Nb2VSe6S3 (space group P21/m) | r2SCAN+D4 | mass density: 5.42 g/cm³ | E_compound − E_competing phases: 65 meV/atom | D(EF): 0.23 per eV per atom